Relaxed structures from a DFT study of these cases:
- tricarbonyl(trimethylenemethane)ruthenium adsorbed on a full inhibitor layer of imidazole (bound by imidazole → C3H3N2* + ½ H2; 4.4 per nm²) on bare Ru(0001)
- the reaction Ru(tmm)(CO)3 → C7H5O3Ru* + H* (by C-H scission; Ru(tmm)(CO)3 = tricarbonyl(trimethylenemethane)ruthenium) at a full inhibitor layer of imidazole (bound by imidazole → C3H3N2* + ½ H2; 4.4 per nm²) on bare Ru(0001)
- the reaction [C3H3N2]* + Ru(tmm)(CO)3 → [C3H3N2]Ru(tmm)(CO)2* + CO (Ru(tmm)(CO)3 = tricarbonyl(trimethylenemethane)ruthenium) at a full inhibitor layer of imidazole (bound by imidazole → C3H3N2* + ½ H2; 4.4 per nm²) on bare Ru(0001)
- the reaction Ru(tmm)(CO)3 → Ru(tmm)(CO)2* + CO* (Ru(tmm)(CO)3 = tricarbonyl(trimethylenemethane)ruthenium) at a full inhibitor layer of imidazole (bound by imidazole → C3H3N2* + ½ H2; 4.4 per nm²) on bare Ru(0001)
- tricarbonyl(trimethylenemethane)ruthenium adsorbed on a full inhibitor layer of imidazole (bound by imidazole → C3H3N2* + ½ H2; 4.4 per nm²), less one molecule per cell, on bare Ru(0001)
- the reaction Ru(tmm)(CO)3 → C7H5O3Ru* + H* (by C-H scission; Ru(tmm)(CO)3 = tricarbonyl(trimethylenemethane)ruthenium) at a full inhibitor layer of imidazole (bound by imidazole → C3H3N2* + ½ H2; 4.4 per nm²), less one molecule per cell, on bare Ru(0001)
- the reaction Ru(tmm)(CO)3 → Ru(tmm)(CO)2* + CO* (Ru(tmm)(CO)3 = tricarbonyl(trimethylenemethane)ruthenium) at a full inhibitor layer of imidazole (bound by imidazole → C3H3N2* + ½ H2; 4.4 per nm²), less one molecule per cell, on bare Ru(0001)
- the reaction [C3H3N2]* + Ru(tmm)(CO)3 → [C3H3N2]Ru(tmm)(CO)2* + CO (Ru(tmm)(CO)3 = tricarbonyl(trimethylenemethane)ruthenium) at a full inhibitor layer of imidazole (bound by imidazole → C3H3N2* + ½ H2; 4.4 per nm²), less one molecule per cell, on bare Ru(0001)

They can include metastable forms and reference structures, such as a clean host or a free molecule. Learned potentials proposed many of the starting structures, and made any amorphous part.

A slab (C28H27N14O3Ru101), relaxed in r2SCAN+rVV10 with the first 50 atoms held:
173
Lattice="13.485 0 0 -6.7425 11.6784 0 0 0 27.5" pbc="T T F"
Ru 0 1.557 6
Ru 2.697 1.557 6
Ru 5.394 1.557 6
Ru 8.091 1.557 6
Ru 10.788 1.557 6
Ru -1.349 3.893 6
Ru 1.348 3.893 6
Ru 4.045 3.893 6
Ru 6.742 3.893 6
Ru 9.439 3.893 6
Ru -2.697 6.229 6
Ru 0 6.229 6
Ru 2.697 6.229 6
Ru 5.394 6.229 6
Ru 8.091 6.229 6
Ru -4.046 8.564 6
Ru -1.349 8.564 6
Ru 1.348 8.564 6
Ru 4.045 8.564 6
Ru 6.742 8.564 6
Ru -5.394 10.9 6
Ru -2.697 10.9 6
Ru 0 10.9 6
Ru 2.697 10.9 6
Ru 5.394 10.9 6
Ru 1.348 0.779 8.126
Ru 4.045 0.779 8.126
Ru 6.742 0.779 8.126
Ru 9.439 0.779 8.126
Ru 12.136 0.779 8.126
Ru 0 3.114 8.126
Ru 2.697 3.114 8.126
Ru 5.394 3.114 8.126
Ru 8.091 3.114 8.126
Ru 10.788 3.114 8.126
Ru -1.349 5.45 8.126
Ru 1.348 5.45 8.126
Ru 4.045 5.45 8.126
Ru 6.742 5.45 8.126
Ru 9.439 5.45 8.126
Ru -2.697 7.786 8.126
Ru 0 7.786 8.126
Ru 2.697 7.786 8.126
Ru 5.394 7.786 8.126
Ru 8.091 7.786 8.126
Ru -4.046 10.121 8.126
Ru -1.349 10.121 8.126
Ru 1.348 10.121 8.126
Ru 4.045 10.121 8.126
Ru 6.742 10.121 8.126
Ru 0.001 1.554 10.249
Ru 2.696 1.558 10.233
Ru 5.395 1.554 10.248
Ru 10.779 1.56 10.245
Ru 1.35 3.889 10.247
Ru 8.099 6.225 10.245
Ru -4.034 8.572 10.248
Ru 1.353 8.574 10.244
Ru 6.75 8.565 10.241
Ru 8.085 1.557 10.265
Ru -1.352 3.893 10.265
Ru 4.04 3.891 10.25
Ru 6.744 3.89 10.253
Ru 9.438 3.881 10.268
Ru -2.689 6.228 10.256
Ru 0.003 6.225 10.261
Ru 2.702 6.227 10.257
Ru 5.395 6.241 10.264
Ru -1.346 8.569 10.256
Ru 4.045 8.568 10.258
Ru -5.386 10.897 10.254
Ru -2.69 10.892 10.254
Ru 0 10.898 10.264
Ru 2.692 10.9 10.273
Ru 5.393 10.891 10.26
Ru 1.34 0.767 12.261
Ru 4.029 0.807 12.298
Ru 6.76 0.766 12.283
Ru 9.401 0.793 12.318
Ru 12.152 0.772 12.269
Ru -0.017 3.085 12.297
Ru 2.672 3.121 12.34
Ru 5.366 3.094 12.3
Ru 10.789 3.063 12.331
Ru 1.39 5.441 12.314
Ru 9.477 5.435 12.28
Ru -1.367 5.454 12.292
Ru 4.054 5.473 12.279
Ru 6.769 5.478 12.29
Ru -2.688 7.722 12.311
Ru 0.015 7.788 12.278
Ru 2.701 7.775 12.278
Ru 8.094 7.788 12.255
Ru -4.026 10.118 12.337
Ru -1.367 10.091 12.332
Ru 1.346 10.105 12.34
Ru 4.043 10.118 12.315
Ru 6.787 10.119 12.323
Ru 8.047 3.131 12.369
Ru 5.411 7.807 12.37
H 1.425 7.399 14.078
H 10.065 0.413 14.196
N 10.728 2.503 14.334
C 0.322 4.524 14.349
C 5.605 4.624 14.28
H 8.634 6.541 14.317
N -2.756 7.077 14.289
N 1.322 9.577 14.332
N 3.863 0.557 14.417
C 1.539 2.722 14.441
N 0.214 3.153 14.41
N 5.568 3.255 14.41
N 1.597 5.011 14.426
N 6.847 5.18 14.397
N 4.36 9.874 14.423
N -1.86 10.158 14.448
C 5.559 10.536 14.378
C -1.713 11.511 14.38
C 6.919 2.9 14.511
C 2.401 3.842 14.46
C 7.708 4.068 14.495
H 4.72 5.237 14.478
C 6.144 8.431 14.489
C 4.731 8.517 14.487
N 6.67 9.744 14.451
C -3.262 9.981 14.498
C -3.868 11.248 14.466
H 5.986 0.297 14.597
H -0.527 5.16 14.596
H 5.617 11.601 14.611
C 9.981 1.406 14.691
H 1.784 1.738 14.801
C 1.386 8.271 14.751
H -4.88 11.46 14.787
H 7.22 1.948 14.923
H 3.374 3.843 14.928
H 8.689 4.193 14.93
C 9.577 6.59 14.86
H 6.738 7.618 14.89
H 4.027 7.8 14.886
H -3.685 9.08 14.91
H -0.856 7.498 15.2
C -1.853 7.107 15.32
C 10.738 3.29 15.442
H -2.274 4.258 15.463
C 1.3 10.304 15.477
H 1.327 11.381 15.495
N 9.525 1.462 15.943
N 9.688 6.322 16.15
N 1.4 8.132 16.073
C 10.002 2.642 16.42
C -2.505 6.647 16.448
C 1.345 9.411 16.534
O 4.102 6.026 16.649
H 0.479 5.833 16.848
H -0.181 4.121 17.126
O 2.58 1.66 17.356
H 9.791 2.978 17.424
C 3.427 5.421 17.353
H -2.111 6.547 17.448
C 0.358 4.981 17.508
H 1.352 9.636 17.59
C 2.496 2.716 17.795
Ru 2.279 4.465 18.537
H 1.337 7.134 18.67
C 0.376 5.213 18.918
C 1.231 6.282 19.329
H -0.115 3.156 19.4
C 0.423 4.036 19.729
C 3.536 4.269 19.97
H 1.388 6.453 20.387
H 0.556 4.143 20.799
O 4.262 4.164 20.847

A slab (C28H27N14O3Ru101), relaxed in r2SCAN+rVV10 with the first 50 atoms held:
173
Lattice="13.485 0 0 -6.7425 11.6784 0 0 0 27.5" pbc="T T F"
Ru 0 1.557 6
Ru 2.697 1.557 6
Ru 5.394 1.557 6
Ru 8.091 1.557 6
Ru 10.788 1.557 6
Ru -1.349 3.893 6
Ru 1.348 3.893 6
Ru 4.045 3.893 6
Ru 6.742 3.893 6
Ru 9.439 3.893 6
Ru -2.697 6.229 6
Ru 0 6.229 6
Ru 2.697 6.229 6
Ru 5.394 6.229 6
Ru 8.091 6.229 6
Ru -4.046 8.564 6
Ru -1.349 8.564 6
Ru 1.348 8.564 6
Ru 4.045 8.564 6
Ru 6.742 8.564 6
Ru -5.394 10.9 6
Ru -2.697 10.9 6
Ru 0 10.9 6
Ru 2.697 10.9 6
Ru 5.394 10.9 6
Ru 1.348 0.779 8.126
Ru 4.045 0.779 8.126
Ru 6.742 0.779 8.126
Ru 9.439 0.779 8.126
Ru 12.136 0.779 8.126
Ru 0 3.114 8.126
Ru 2.697 3.114 8.126
Ru 5.394 3.114 8.126
Ru 8.091 3.114 8.126
Ru 10.788 3.114 8.126
Ru -1.349 5.45 8.126
Ru 1.348 5.45 8.126
Ru 4.045 5.45 8.126
Ru 6.742 5.45 8.126
Ru 9.439 5.45 8.126
Ru -2.697 7.786 8.126
Ru 0 7.786 8.126
Ru 2.697 7.786 8.126
Ru 5.394 7.786 8.126
Ru 8.091 7.786 8.126
Ru -4.046 10.121 8.126
Ru -1.349 10.121 8.126
Ru 1.348 10.121 8.126
Ru 4.045 10.121 8.126
Ru 6.742 10.121 8.126
Ru 2.693 1.55 10.237
Ru 5.396 1.551 10.244
Ru 1.345 3.89 10.23
Ru 4.045 3.891 10.24
Ru 6.749 3.892 10.246
Ru -2.696 6.234 10.249
Ru 2.704 6.223 10.235
Ru 1.337 8.566 10.239
Ru 4.043 8.568 10.242
Ru 6.745 8.572 10.239
Ru 0.003 1.551 10.259
Ru 8.088 1.561 10.26
Ru 10.786 1.557 10.255
Ru -1.355 3.884 10.262
Ru 9.436 3.889 10.266
Ru 0.008 6.228 10.263
Ru 5.395 6.228 10.264
Ru 8.096 6.219 10.251
Ru -4.033 8.576 10.255
Ru -1.348 8.565 10.259
Ru -5.391 10.896 10.271
Ru -2.695 10.889 10.256
Ru 0.001 10.897 10.263
Ru 2.702 10.908 10.261
Ru 5.409 10.898 10.269
Ru 8.076 7.798 12.247
Ru 1.324 0.762 12.277
Ru 4.026 0.798 12.3
Ru 6.765 0.774 12.276
Ru 9.426 0.784 12.322
Ru 12.095 0.81 12.337
Ru 0.002 3.138 12.312
Ru 2.703 3.09 12.277
Ru 5.391 3.093 12.293
Ru 10.78 3.099 12.328
Ru 1.374 5.424 12.317
Ru -1.341 5.454 12.258
Ru 4.031 5.462 12.27
Ru 6.759 5.468 12.292
Ru 9.489 5.482 12.305
Ru -2.704 7.715 12.32
Ru 0.034 7.783 12.331
Ru 2.693 7.772 12.25
Ru 5.406 7.772 12.339
Ru -1.349 10.098 12.318
Ru 1.366 10.12 12.32
Ru 4.065 10.094 12.304
Ru 8.066 3.12 12.359
Ru -4.024 10.137 12.367
Ru 6.78 10.103 12.364
N 11.033 1.312 14.121
N -3.267 6.652 14.138
H 1.904 7.451 14.093
C 5.618 4.528 14.325
C 1.004 8.105 14.309
N 1.271 9.497 14.307
C -1.696 11.643 14.336
N 3.81 0.539 14.429
C 1.459 2.655 14.389
N 5.727 3.166 14.409
C 2.666 3.404 14.442
N 0.38 3.507 14.427
N 6.806 5.206 14.407
C 4.662 8.373 14.42
N 4.418 9.752 14.415
N -1.684 10.271 14.412
C 7.117 2.939 14.458
C 7.773 4.194 14.454
C 0.959 4.78 14.476
N 2.315 4.763 14.513
H 4.678 5.032 14.549
C 6.059 8.156 14.451
N 6.705 9.418 14.5
C -3.04 9.933 14.5
C 5.682 10.306 14.459
C -3.808 11.114 14.497
H 5.943 0.544 14.552
H 1.335 1.605 14.631
H -1.473 5.508 14.565
H 3.103 11.262 14.598
C 9.928 0.658 14.651
C 11.024 2.561 14.733
H -1.565 3.163 14.723
H 8.428 7.702 14.706
H 5.823 11.338 14.744
H 3.616 3.045 14.808
H 8.758 4.425 14.825
H 6.551 7.268 14.824
H 3.899 7.699 14.785
H 7.505 2.034 14.904
H 0.427 5.64 14.871
C -2.397 5.924 14.946
H -3.315 8.977 14.909
H -4.806 11.217 14.899
C 9.225 7.04 15.017
N 0.475 7.725 15.537
C 0.869 9.949 15.479
N 9.332 1.371 15.634
C 9.995 2.525 15.689
H 0.91 10.995 15.752
C -2.903 5.912 16.212
N 9.397 6.622 16.243
C 0.38 8.842 16.228
H 9.741 3.289 16.409
H 3.421 5.993 16.422
H 5.228 6.371 16.538
C 4.302 6.123 17.042
H -2.49 5.461 17.1
H -0.037 8.868 17.225
O 2.663 2.401 17.436
O 7.224 3.452 17.516
C 3.393 3.185 17.841
C 6.215 3.823 17.91
C 4.143 6.543 18.399
H 2.071 5.915 18.475
Ru 4.56 4.511 18.578
H 6.279 6.788 18.693
C 2.979 6.034 19.054
C 5.343 6.529 19.175
H 2.852 6.217 20.114
H 5.281 6.722 20.238
C 4.672 3.723 20.316
O 4.737 3.287 21.371

A slab (C28H27N14O3Ru101), relaxed in r2SCAN+rVV10 with the first 50 atoms held:
173
Lattice="13.485 0 0 -6.7425 11.6784 0 0 0 27.5" pbc="T T F"
Ru 0 1.557 6
Ru 2.697 1.557 6
Ru 5.394 1.557 6
Ru 8.091 1.557 6
Ru 10.788 1.557 6
Ru -1.349 3.893 6
Ru 1.348 3.893 6
Ru 4.045 3.893 6
Ru 6.742 3.893 6
Ru 9.439 3.893 6
Ru -2.697 6.229 6
Ru 0 6.229 6
Ru 2.697 6.229 6
Ru 5.394 6.229 6
Ru 8.091 6.229 6
Ru -4.046 8.564 6
Ru -1.349 8.564 6
Ru 1.348 8.564 6
Ru 4.045 8.564 6
Ru 6.742 8.564 6
Ru -5.394 10.9 6
Ru -2.697 10.9 6
Ru 0 10.9 6
Ru 2.697 10.9 6
Ru 5.394 10.9 6
Ru 1.348 0.779 8.126
Ru 4.045 0.779 8.126
Ru 6.742 0.779 8.126
Ru 9.439 0.779 8.126
Ru 12.136 0.779 8.126
Ru 0 3.114 8.126
Ru 2.697 3.114 8.126
Ru 5.394 3.114 8.126
Ru 8.091 3.114 8.126
Ru 10.788 3.114 8.126
Ru -1.349 5.45 8.126
Ru 1.348 5.45 8.126
Ru 4.045 5.45 8.126
Ru 6.742 5.45 8.126
Ru 9.439 5.45 8.126
Ru -2.697 7.786 8.126
Ru 0 7.786 8.126
Ru 2.697 7.786 8.126
Ru 5.394 7.786 8.126
Ru 8.091 7.786 8.126
Ru -4.046 10.121 8.126
Ru -1.349 10.121 8.126
Ru 1.348 10.121 8.126
Ru 4.045 10.121 8.126
Ru 6.742 10.121 8.126
Ru 8.1 1.549 10.244
Ru 1.347 3.885 10.241
Ru -0.011 6.227 10.244
Ru 2.709 6.229 10.25
Ru 8.082 6.225 10.25
Ru -4.04 8.554 10.249
Ru -1.357 8.572 10.243
Ru 1.355 8.575 10.241
Ru 6.746 8.554 10.245
Ru -2.688 10.891 10.248
Ru 0 10.904 10.234
Ru 0.003 1.552 10.267
Ru 2.685 1.564 10.258
Ru 5.391 1.568 10.251
Ru 10.793 1.56 10.252
Ru -1.35 3.891 10.263
Ru 4.05 3.891 10.25
Ru 6.748 3.883 10.257
Ru 9.439 3.887 10.261
Ru -2.692 6.233 10.264
Ru 5.392 6.225 10.262
Ru 4.041 8.564 10.252
Ru -5.391 10.896 10.261
Ru 2.692 10.901 10.257
Ru 5.397 10.887 10.272
Ru -0.02 7.8 12.249
Ru 1.384 0.729 12.338
Ru 4.053 0.806 12.266
Ru 9.434 0.771 12.276
Ru 12.119 0.788 12.296
Ru 0.028 3.078 12.326
Ru 2.687 3.118 12.34
Ru 5.394 3.113 12.309
Ru 8.099 3.107 12.317
Ru 10.781 3.099 12.336
Ru 4.046 5.438 12.276
Ru 6.718 5.402 12.341
Ru 9.467 5.447 12.273
Ru -1.37 5.451 12.292
Ru 1.344 5.492 12.27
Ru -2.689 7.775 12.343
Ru 2.671 7.799 12.297
Ru 8.085 7.763 12.263
Ru -4.025 10.106 12.312
Ru -1.337 10.1 12.278
Ru 1.342 10.114 12.317
Ru 4.055 10.092 12.329
Ru 6.78 10.071 12.328
Ru 6.716 0.768 12.424
Ru 5.406 7.736 12.354
H -3.003 10.98 13.991
C 6.174 0.451 14.153
H 10.595 0.513 14.188
H 1.243 7.523 14.15
N 1.806 0.216 14.339
C 0.225 4.528 14.329
N 6.775 4.499 14.28
N 1.4 9.698 14.333
N 10.813 2.668 14.372
N 0.549 3.208 14.418
C 1.971 3.207 14.439
C 2.396 4.563 14.417
N 1.293 5.392 14.381
N -2.775 7.41 14.361
N 6.734 9.453 14.423
N 4.434 9.651 14.396
C 5.654 10.277 14.393
C 8.007 3.862 14.516
H 8.927 4.431 14.456
H 8.687 6.688 14.457
C 6.176 8.158 14.451
C 4.764 8.281 14.45
C -4.005 10.856 14.47
H -0.772 4.899 14.564
H 3.339 4.994 14.73
C 1.603 8.389 14.714
H 5.748 11.317 14.668
C 10.904 1.37 14.801
H 2.488 2.381 14.899
H 6.746 7.342 14.873
H 4.045 7.59 14.865
C -3.851 6.816 14.974
C 5.902 3.833 15.054
H 4.851 4.051 15.116
O 5.805 0.215 15.245
H -0.863 7.949 15.18
C -1.827 7.493 15.345
C 1.707 10.425 15.431
H 1.701 11.501 15.427
C 1.186 0.271 15.524
C 7.786 2.898 15.507
C 11.051 3.408 15.489
H -2.488 4.486 15.502
H 0.378 0.961 15.724
N -4.008 10.313 15.706
N 6.486 2.894 15.838
H 8.509 2.255 15.982
N 1.985 8.259 15.983
N 11.193 1.243 16.092
N -3.651 6.525 16.246
C 2.056 9.533 16.438
C -4.969 10.973 16.354
C 11.297 2.527 16.529
C -2.376 6.952 16.49
C 3.855 2.167 17.111
Ru 5.579 1.448 17.175
O 2.831 2.647 17.346
H 2.361 9.762 17.448
H -5.219 10.752 17.382
H -1.928 6.871 17.469
H 8.517 0.796 17.591
H 11.544 2.758 17.555
C 7.596 0.987 18.142
H 9.263 3.207 18.092
C 4.91 0.039 18.167
C 8.253 3.381 18.437
C 7.38 2.343 18.612
H 7.965 4.401 18.656
H 7.355 0.183 18.832
O -2.239 10.846 18.793
C 5.967 2.535 18.954
H 5.622 3.567 18.978
H 5.601 1.972 19.81

A slab (C28H27N14O3Ru101), relaxed in r2SCAN+rVV10 with the first 50 atoms held:
173
Lattice="13.485 0 0 -6.7425 11.6784 0 0 0 27.5" pbc="T T F"
Ru 0 1.557 6
Ru 2.697 1.557 6
Ru 5.394 1.557 6
Ru 8.091 1.557 6
Ru 10.788 1.557 6
Ru -1.349 3.893 6
Ru 1.348 3.893 6
Ru 4.045 3.893 6
Ru 6.742 3.893 6
Ru 9.439 3.893 6
Ru -2.697 6.229 6
Ru 0 6.229 6
Ru 2.697 6.229 6
Ru 5.394 6.229 6
Ru 8.091 6.229 6
Ru -4.046 8.564 6
Ru -1.349 8.564 6
Ru 1.348 8.564 6
Ru 4.045 8.564 6
Ru 6.742 8.564 6
Ru -5.394 10.9 6
Ru -2.697 10.9 6
Ru 0 10.9 6
Ru 2.697 10.9 6
Ru 5.394 10.9 6
Ru 1.348 0.779 8.126
Ru 4.045 0.779 8.126
Ru 6.742 0.779 8.126
Ru 9.439 0.779 8.126
Ru 12.136 0.779 8.126
Ru 0 3.114 8.126
Ru 2.697 3.114 8.126
Ru 5.394 3.114 8.126
Ru 8.091 3.114 8.126
Ru 10.788 3.114 8.126
Ru -1.349 5.45 8.126
Ru 1.348 5.45 8.126
Ru 4.045 5.45 8.126
Ru 6.742 5.45 8.126
Ru 9.439 5.45 8.126
Ru -2.697 7.786 8.126
Ru 0 7.786 8.126
Ru 2.697 7.786 8.126
Ru 5.394 7.786 8.126
Ru 8.091 7.786 8.126
Ru -4.046 10.121 8.126
Ru -1.349 10.121 8.126
Ru 1.348 10.121 8.126
Ru 4.045 10.121 8.126
Ru 6.742 10.121 8.126
Ru 8.085 1.546 10.242
Ru 2.675 1.564 10.245
Ru 5.404 1.565 10.232
Ru 4.045 3.871 10.245
Ru 6.741 3.902 10.231
Ru 2.697 6.226 10.232
Ru 8.091 6.222 10.248
Ru -1.347 8.572 10.241
Ru 1.344 8.566 10.24
Ru 4.036 8.566 10.239
Ru -2.708 10.882 10.248
Ru -0.005 10.9 10.248
Ru 2.693 10.899 10.239
Ru -0.004 1.56 10.267
Ru 10.784 1.563 10.252
Ru -1.356 3.889 10.262
Ru 1.348 3.88 10.254
Ru 9.453 3.883 10.254
Ru -2.689 6.232 10.257
Ru -0.013 6.229 10.259
Ru 5.398 6.237 10.25
Ru -4.041 8.563 10.266
Ru 6.743 8.555 10.268
Ru -5.397 10.894 10.27
Ru 5.398 10.889 10.266
Ru 4.041 5.443 12.249
Ru 1.34 0.731 12.349
Ru 4.091 0.808 12.31
Ru 6.744 0.77 12.265
Ru 9.425 0.754 12.303
Ru 12.124 0.774 12.284
Ru 0.008 3.098 12.335
Ru 5.445 3.123 12.301
Ru 8.049 3.104 12.279
Ru 6.714 5.439 12.296
Ru 9.48 5.425 12.3
Ru -1.345 5.451 12.285
Ru 1.368 5.494 12.283
Ru 8.103 7.746 12.307
Ru -2.715 7.758 12.317
Ru -0.005 7.787 12.293
Ru 2.716 7.756 12.263
Ru 5.348 7.765 12.345
Ru -4.071 10.123 12.329
Ru -1.363 10.12 12.318
Ru 1.311 10.119 12.315
Ru 3.973 10.11 12.294
Ru 2.667 3.132 12.366
Ru 10.78 3.064 12.364
Ru 6.722 10.082 12.351
H 8.749 1.285 14.052
C 4.35 1.358 14.08
H 8.313 3.518 14.11
N -3.576 7.101 14.095
N 0.389 9.523 14.11
H -3.389 10.766 14.141
N 6.507 4.699 14.216
C 0.392 4.76 14.349
N 1.517 0.21 14.364
N 10.587 2.434 14.371
N 0.486 3.394 14.42
C 7.206 3.488 14.381
C 2.54 4.398 14.443
N 1.595 5.425 14.411
C 4.318 8.392 14.418
N 6.256 9.61 14.432
N 3.95 9.743 14.391
C 5.148 10.408 14.373
C 1.873 3.155 14.472
C 0.306 8.212 14.541
C 5.735 8.3 14.47
C 9.756 1.336 14.552
H -2.504 5.292 14.589
H -0.517 5.301 14.612
C 10.036 5.813 14.609
H 1.186 7.582 14.61
C -0.776 10.12 14.587
H 5.196 11.463 14.63
C 8.76 7.587 14.671
H -4.974 8.64 14.653
C -4.366 10.86 14.659
H -0.799 11.191 14.74
H 3.541 4.596 14.802
H 3.6 7.655 14.77
H 2.227 2.256 14.939
H 6.329 7.515 14.918
O 4.462 1.582 15.215
C 5.806 4.868 15.334
N -0.785 7.984 15.332
C -1.443 9.132 15.369
C 0.8 0.397 15.497
H 5.164 5.711 15.533
H 0.031 1.151 15.567
C 11.246 2.551 15.55
C 9.018 5.667 15.573
N 8.237 6.742 15.589
C 6.88 3.02 15.66
H -1.458 3.273 15.711
N 9.845 0.796 15.771
H -2.365 9.267 15.924
N -4.486 10.412 15.912
H 7.252 2.151 16.183
N 6.005 3.88 16.228
H 8.864 4.829 16.238
C 10.778 1.548 16.397
C -5.471 11.168 16.442
H 11.063 1.361 17.422
O 2.164 3.465 17.527
H -5.785 11.052 17.468
C 3.3 3.595 17.697
H 5.753 6.62 17.762
Ru 5.103 3.848 18.163
C 5.075 6.082 18.419
C 5.433 2.02 18.487
H 7.588 5.215 18.555
H 4.092 6.518 18.555
O 5.628 0.91 18.72
C 6.897 4.71 19.221
C 5.645 5.335 19.497
H 7.334 4.06 19.969
C 4.711 4.508 20.212
H 3.709 4.887 20.379
H 5.092 3.843 20.978

A slab (C21H21N14Ru100), relaxed in r2SCAN+rVV10 with the first 50 atoms held:
156
Lattice="13.485 0 0 -6.7425 11.6784 0 0 0 25" pbc="T T F"
Ru 0 1.557 6
Ru 2.697 1.557 6
Ru 5.394 1.557 6
Ru 8.091 1.557 6
Ru 10.788 1.557 6
Ru -1.349 3.893 6
Ru 1.348 3.893 6
Ru 4.045 3.893 6
Ru 6.742 3.893 6
Ru 9.439 3.893 6
Ru -2.697 6.229 6
Ru 0 6.229 6
Ru 2.697 6.229 6
Ru 5.394 6.229 6
Ru 8.091 6.229 6
Ru -4.046 8.564 6
Ru -1.349 8.564 6
Ru 1.348 8.564 6
Ru 4.045 8.564 6
Ru 6.742 8.564 6
Ru -5.394 10.9 6
Ru -2.697 10.9 6
Ru 0 10.9 6
Ru 2.697 10.9 6
Ru 5.394 10.9 6
Ru 1.348 0.779 8.126
Ru 4.045 0.779 8.126
Ru 6.742 0.779 8.126
Ru 9.439 0.779 8.126
Ru 12.136 0.779 8.126
Ru 0 3.114 8.126
Ru 2.697 3.114 8.126
Ru 5.394 3.114 8.126
Ru 8.091 3.114 8.126
Ru 10.788 3.114 8.126
Ru -1.349 5.45 8.126
Ru 1.348 5.45 8.126
Ru 4.045 5.45 8.126
Ru 6.742 5.45 8.126
Ru 9.439 5.45 8.126
Ru -2.697 7.786 8.126
Ru 0 7.786 8.126
Ru 2.697 7.786 8.126
Ru 5.394 7.786 8.126
Ru 8.091 7.786 8.126
Ru -4.046 10.121 8.126
Ru -1.349 10.121 8.126
Ru 1.348 10.121 8.126
Ru 4.045 10.121 8.126
Ru 6.742 10.121 8.126
Ru 2.688 1.564 10.248
Ru 5.382 1.553 10.246
Ru 8.08 1.552 10.237
Ru 1.346 3.881 10.248
Ru 4.05 3.886 10.242
Ru 6.731 3.901 10.238
Ru 2.701 6.226 10.239
Ru -1.345 8.571 10.238
Ru 1.347 8.568 10.24
Ru 4.038 8.568 10.24
Ru 0.002 10.895 10.247
Ru 2.691 10.903 10.24
Ru -0.006 1.566 10.265
Ru 10.786 1.563 10.254
Ru -1.353 3.889 10.265
Ru 9.447 3.882 10.263
Ru -2.692 6.228 10.257
Ru -0.015 6.228 10.257
Ru 5.4 6.234 10.259
Ru 8.093 6.225 10.252
Ru -4.038 8.568 10.267
Ru 6.748 8.555 10.267
Ru -5.401 10.892 10.265
Ru -2.704 10.888 10.264
Ru 5.399 10.895 10.261
Ru 1.354 0.745 12.321
Ru 4.077 0.815 12.263
Ru 6.716 0.763 12.259
Ru 9.424 0.762 12.303
Ru 12.125 0.775 12.286
Ru 2.705 3.113 12.34
Ru 8.043 3.119 12.274
Ru -1.351 5.446 12.283
Ru 4.047 5.448 12.264
Ru 9.47 5.418 12.305
Ru 1.361 5.495 12.279
Ru 6.718 5.467 12.317
Ru -2.708 7.762 12.314
Ru -0.002 7.784 12.289
Ru 2.72 7.761 12.261
Ru 8.112 7.761 12.307
Ru -4.057 10.133 12.321
Ru -1.354 10.124 12.32
Ru 1.317 10.119 12.316
Ru 3.977 10.119 12.29
Ru 6.727 10.089 12.341
Ru 0.03 3.089 12.353
Ru 5.432 3.068 12.351
Ru 10.776 3.063 12.363
Ru 5.353 7.776 12.351
H 8.741 1.284 14.087
N -3.548 7.136 14.112
N 0.398 9.538 14.11
H -3.189 11 14.06
H 7.8 3.182 14.157
C 6.676 3.428 14.18
N 1.631 0.296 14.331
N 6.436 4.824 14.285
N 10.582 2.442 14.369
N 0.65 3.308 14.446
C 2.611 4.488 14.39
C 0.442 4.656 14.377
N 1.584 5.425 14.397
C 4.385 8.431 14.42
N 6.316 9.668 14.43
N 4.007 9.782 14.389
C 5.2 10.455 14.364
C 2.066 3.184 14.455
H -2.529 5.277 14.538
C 10.013 5.807 14.546
C 0.331 8.226 14.543
C 5.802 8.352 14.464
C 9.735 1.368 14.595
H 1.214 7.6 14.595
C -0.772 10.121 14.593
C -4.144 11.041 14.624
H 5.236 11.513 14.613
H 3.606 4.785 14.7
H -0.504 5.118 14.65
C 8.829 7.637 14.737
H -4.892 8.692 14.734
H -0.824 11.196 14.713
H 3.675 7.694 14.786
H 2.526 2.331 14.928
H 6.405 7.573 14.909
C 6.004 2.865 15.322
N -0.747 7.988 15.345
C 5.702 4.978 15.378
C -1.42 9.128 15.382
C 0.911 0.42 15.464
H 0.068 1.089 15.532
C 11.304 2.539 15.515
C 8.986 5.647 15.5
H 5.996 1.828 15.631
H -1.375 3.24 15.634
N 8.27 6.761 15.603
H 5.342 5.937 15.722
N 9.87 0.822 15.804
H -2.342 9.258 15.935
N -4.209 10.598 15.89
N 5.417 3.823 16.032
H 8.778 4.765 16.092
C 10.851 1.552 16.385
C -5.264 11.25 16.415
H 11.18 1.356 17.395
H -5.575 11.095 17.437
